DFT results

At the HSE06 level, C8H20N6O4S2 (P-1) shows a calculated band gap of 4.24 eV. At the r2SCAN+U+rVV10 shifted to the HSE06 gap level, Tl3CaMn2Cl9 (P-3m1) shows a refractive index at long wavelengths of 1.90, an electronic permittivity of 3.62, a refractive index at 589 nm of 1.95, a birefringence at long wavelengths of 0.002, a birefringence at 589 nm of 0.002 and a Abbe number of 30. At the r2SCAN+rVV10 level, Tl4BrCl3 (Pmmm) shows a mean electron mass of 0.26 m_e. At the r²SCAN level, AcPdIrO6 (P-31c) shows a calculated band gap of 0.47 eV. According to r²SCAN, Y2CuGa (P21/m) has a mean Bader charge (Y) of 1.56 e, a mean Bader charge (Cu) of -1.44 e and a mean Bader charge (Ga) of -1.69 e. At the r²SCAN level, Ho3CuGeS7 (P63) shows a field gradient Vzz (Cu) of 9.42 ×10²¹ V/m², a field gradient's asymmetry (Cu) of 0.00, a quadrupole coupling size (Cu) of 50.1 MHz, a highest NQR line (Cu) of 25.0 MHz, a field gradient Vzz (Ge) of -1.71 ×10²¹ V/m² and a field gradient's asymmetry (Ge) of 0.00. According to r2SCAN+rVV10, ZnGa2Te2S2 (C2) has an elastic constant (C11) of 110 GPa, an elastic constant (C12) of 35.6 GPa, an elastic constant (C13) of 13.4 GPa, an elastic constant (C22) of 61.2 GPa, an elastic constant (C23) of 32.8 GPa and an elastic constant (C33) of 74.6 GPa. At the r²SCAN level, SrSiN2 (C2/c) shows an energy above hull of 41 meV/atom, a cohesive energy of 5.36 eV/atom and a density of 4.63 g/cm³. At the r²SCAN level, CaZrNbIr2 (I-4m2) shows a quadrupole coupling size (Zr) of 50.1 MHz, a highest NQR line (Zr) of 15.0 MHz, a field gradient Vzz (Nb) of 8.35 ×10²¹ V/m², a field gradient's asymmetry (Nb) of 0.00, a quadrupole coupling size (Nb) of 64.6 MHz and a highest NQR line (Nb) of 10.8 MHz. At the r2SCAN+rVV10 level, Y2GeI2 (R-3m) shows a hole mass (in the ab plane) of 0.64 m_e and a hole mass (along c) of 9.1 m_e. At the r2SCAN+rVV10 shifted to the HSE06 gap level, K2NaLiSe2 (Ibam) shows an onset of direct absorption at 1 per μm of 3.36 eV, a calculated onset above band gap of 0.05 eV, an onset of direct absorption at 10 per μm of 4.22 eV, a direct absorption at 589 nm of 0.00 per μm and an efficiency of an ideal solar cell 0.5 μm thick by direct absorption of 1.9 %. According to r²SCAN, Ag4Zn3Al (P4/mmm) has an interband ε2 (0.5 eV) of 75, an interband ε2 (0.75 eV) of 16, an interband ε2 (1 eV) of 9.2, an interband ε2 (1.25 eV) of 5.8, an interband ε2 (1.5 eV) of 13 and an interband ε2 (2 eV) of 17.